Simulation summary

compound; symmetry; case; observed; method; result
rhombohedral BaTiO3; R3m; -; BaTiO3 (P4mm): refractive index = 2.365 (at 546 nm); G0W0+BSE; "Eb (lowest direct exciton) 0.537 eV; optical gap (lowest bright exciton) 3.986 eV; n at 589 nm including e–h interaction 2.402"
chlorogermane (GeH3Cl); Cmc21; lattice parameters set to SiH3Cl values; -; HSE06+BSE; "Eb (lowest direct exciton) 1.526 eV; optical gap (lowest bright exciton) 4.731 eV; n at 589 nm including e–h interaction 1.789"
ordered Sn0.5Ge0.5O2; I-4; -; -; G0W0+BSE; "Eb (lowest direct exciton) 1.219 eV; optical gap (lowest bright exciton) 5.217 eV; threshold energy for strong absorption (10 per micrometer) 5.163 eV; reflectance at 589 nm 6.332 %; index of refraction n for 589 nm light 1.673"
rubidium bromide (RbBr); R3m; -; RbBr (Fm-3m): refractive index = 1.553 (single crystal, at 589 nm, 298 K); HSE06+BSE; "Eb (lowest direct exciton) 0.856 eV; optical gap (lowest bright exciton) 4.375 eV; n at 589 nm including e–h interaction 1.773"
ordered Ge0.5Si0.5O2; Fdd2; under uniaxial strain of +3% in the [001] direction, other dimensions fixed; -; HSE06+BSE; "Eb (lowest direct exciton) 1.288 eV; n at 589 nm including e–h interaction 1.618"
H4CdO2F2; C2/m; lattice parameters set to H4NiO2F2 values; -; HSE06+BSE; "Eb (lowest direct exciton) 0.976 eV; optical gap (lowest bright exciton) 5.057 eV; n at 589 nm including e–h interaction 1.617"
KNCO; R3m; -; -; G0W0+BSE; "Eb (lowest direct exciton) 2.394 eV; optical gap (lowest bright exciton) 5.661 eV; n at 589 nm including e–h interaction 1.442"
CsAs4N3O6; P6/mmm; -; -; HSE06+BSE; "Eb (lowest direct exciton) 1.341 eV; reflectance at 589 nm 11.04 %; index of refraction n for 589 nm light 1.995"
beryllium sulfide (BeS); P-3m1; -; -; HSE06+BSE; "Eb (lowest direct exciton) 0.736 eV; optical gap (lowest bright exciton) 5.322 eV; n at 589 nm including e–h interaction 2.292"
C6H2Cl4; P21/c; -; -; HSE06+BSE; "Eb (lowest direct exciton) 1.446 eV; n at 589 nm including e–h interaction 1.995"
AgLi2InF6; R3; -; -; G0W0+BSE; "Eb (lowest direct exciton) 1.631 eV; n at 589 nm including e–h interaction 1.527"
BiTlF6; R-3; -; -; HSE06+BSE; "Eb (lowest direct exciton) 1.142 eV; optical gap (lowest bright exciton) 3.315 eV; n at 589 nm including e–h interaction 1.956"
Zn5CuSiO8; Immm; -; -; HSE06+BSE; Eb (lowest direct exciton) 2.461 eV
lithium orthotantalate (Li3TaO4); Pmn21; pressurized to 5 GPa; -; HSE06+BSE; "Eb (lowest direct exciton) 1.074 eV; optical gap (lowest bright exciton) 4.691 eV; n at 589 nm including e–h interaction 1.958"
zinc orthovanadate (Zn3V2O8); R-3m; -; -; HSE06+BSE; "Eb (lowest direct exciton) 0.972 eV; optical gap (lowest bright exciton) 3.677 eV; n at 589 nm including e–h interaction 2.195"
C2H8MgN2O4Se2; P21/c; pressurized to 8 GPa; -; HSE06+BSE; "Eb (lowest direct exciton) 1.460 eV; optical gap (lowest bright exciton) 3.477 eV; n at 589 nm including e–h interaction 1.978"
Ba2GeF8; C2/m; -; -; G0W0+BSE; "Eb (lowest direct exciton) 1.893 eV; optical gap (lowest bright exciton) 7.689 eV; n at 589 nm including e–h interaction 1.489"
NaZrPO5; C2/c; +3.6% biaxial strain in the (001) plane; -; HSE06+BSE; "Eb (lowest direct exciton) 1.428 eV; optical gap (lowest bright exciton) 4.863 eV; threshold energy for strong absorption (10 per micrometer) 4.731 eV; reflectance at 589 nm 9.636 %; index of refraction n for 589 nm light 1.900"
wurtzite-derived Mg2PN3; -; -; -; HSE06+BSE; "Eb (lowest direct exciton) 0.594 eV; reflectance at 589 nm 12.70 %; index of refraction n for 589 nm light 2.107"
ScCsMo2O8; P-3m1; -; -; HSE06+BSE; "Eb (lowest direct exciton) 1.892 eV; optical gap (lowest bright exciton) 3.837 eV; n at 589 nm including e–h interaction 1.863"
Kr; Fm-3m; at 4 GPa; "Kr (fcc, Fm-3m) at ambient pressure: exciton binding energy = 1.53 eV (Wannier series Rydberg, fitted for n >= 2); Kr (solid, Fm-3m) at ambient pressure: refractive index = 1.367 (at 589 nm, 67 K)"; G0W0+BSE; "Eb (lowest direct exciton) 0.977 eV; optical gap (lowest bright exciton) 10.49 eV; n at 589 nm including e–h interaction 1.577"
zirconium disulfide (ZrS2); P63/mmc; -; -; HSE06+BSE; Eb (lowest direct exciton) 0.323 eV
K2ZrTiO6; Cm; +1.6% axial strain in the [100] direction; -; G0W0+BSE; "Eb (lowest direct exciton) 1.001 eV; optical gap (lowest bright exciton) 3.571 eV; n at 589 nm including e–h interaction 2.017"
yttrium fluoride (YF3); Pmmn; -; YF3 (Pnma): refractive index = 1.46 (at 2500 nm); HSE06+BSE; "Eb (lowest direct exciton) 1.313 eV; optical gap (lowest bright exciton) 8.032 eV; n at 589 nm including e–h interaction 1.716"
SrAg2F8; I422; -; -; G0W0+BSE; Eb (lowest direct exciton) 4.397 eV
CH3GeNO; Pnma; at 4 GPa; -; HSE06+BSE; "Eb (lowest direct exciton) 1.788 eV; optical gap (lowest bright exciton) 5.197 eV; n at 589 nm including e–h interaction 1.856"
Li3NbS3Se; R3m; -; -; HSE06+BSE; "Eb (lowest direct exciton) 2.055 eV; optical gap (lowest bright exciton) 2.288 eV"
zinc aluminate (ZnAl2O4); Cmcm; -; ZnAl2O4 (gahnite (spinel)): refractive index = 1.805 (single crystal, at 589 nm, natural mineral); G0W0+BSE; "Eb (lowest direct exciton) 0.531 eV; optical gap (lowest bright exciton) 5.827 eV; n at 589 nm including e–h interaction 1.812"
Hf2ZrTiO8; C2/m; (001) plane strained biaxially by +1%; -; G0W0+BSE; "Eb (lowest direct exciton) 0.591 eV; n at 589 nm including e–h interaction 2.177"
SnZnHf2O6; R3; -; -; HSE06+BSE; "Eb (lowest direct exciton) 0.685 eV; optical gap (lowest bright exciton) 3.746 eV; threshold energy for strong absorption (10 per micrometer) 3.598 eV; reflectance at 589 nm 13.27 %; index of refraction n for 589 nm light 2.146"
C6F4I2; P21/c; pressurized to 2 GPa; -; HSE06+BSE; "Eb (lowest direct exciton) 1.046 eV; n at 589 nm including e–h interaction 2.104"
AlSiO3; P-31m; +0.5% biaxial strain in the (0001) plane; -; G0W0+BSE; "Eb (lowest direct exciton) 1.077 eV; optical gap (lowest bright exciton) 7.146 eV; n at 589 nm including e–h interaction 1.733"